Simulation summary

Formula & Space group & System & Theory & Result \\
\hline
monoclinic Ag$_2$ClO$_4$SCN & C2/c & zinc at an interstitial site (Zn$_{i}$) & r2SCAN, against HSE06's band edges & donor ionisation energy (E$_C$ − E$_D$) 2.12 eV; depth ΔE of the deepest defect level from the closer of E$_c$ and E$_v$ 1.93 eV \\
Mg2C3 & Pnnm & interstitial N & the study of a defect (r2SCAN, against HSE06's band edges, with one trapped carrier's self-interaction removed) & defect formation energy for a midgap Fermi level, minimized over the allowed atomic chemical potentials 3.83 eV; interstitial formation energy at mid-gap (elemental reference) 1.52 eV \\